## BaSrCuGeSi2 (Fmmm)
r2SCAN results
L* value: 71
CIELAB a*: -3
CIE b*: 0.00
colour coordinate C* (CIELAB): 3

## TaNi6Sn (P4/mmm)
r2SCAN results
L* value: 81
CIELAB a*: 1
CIE b*: 5
colour coordinate C* (CIELAB): 5

## ErPtBi (F-43m)
r2SCAN results
L* value: 75
CIELAB a*: 1
CIE b*: -4
colour coordinate C* (CIELAB): 4

## CaRuB (P-6m2)
r2SCAN results
L* value: 77
CIELAB a*: -5
CIE b*: 5
colour coordinate C* (CIELAB): 7

## Pd2Sn4Sb (R-3m)
r2SCAN results
L* value: 89
CIELAB a*: -1
CIE b*: 2
colour coordinate C* (CIELAB): 2

## Ru5Pt4 (I4/mmm)
r2SCAN results
L* value: 90
CIELAB a*: 0.00
CIE b*: 2
colour coordinate C* (CIELAB): 2

## RhCu5Au2 (I4/mmm)
r2SCAN results
L* value: 85
CIELAB a*: 1
CIE b*: 6
colour coordinate C* (CIELAB): 6

## Zr3RhPtAuZn3 (P-6)
r2SCAN results
L* value: 81
CIELAB a*: -3
CIE b*: 3
colour coordinate C* (CIELAB): 4

## La2YSnN (P4/mmm)
r²SCAN+rVV10 results
L* value: 69
CIELAB a*: -1
CIE b*: -4
colour coordinate C* (CIELAB): 4

## Tb2Ni2Zn (Immm)
r2SCAN results
L* value: 79
CIELAB a*: 0.00
CIE b*: -1
colour coordinate C* (CIELAB): 1

## Ca3MgZn8 (R3m)
r2SCAN results
L* value: 89
CIELAB a*: 1
CIE b*: -2
colour coordinate C* (CIELAB): 2

## Ba2IrN (I-42d)
r²SCAN+rVV10 results
L* value: 67
CIELAB a*: 2
CIE b*: -3
colour coordinate C* (CIELAB): 4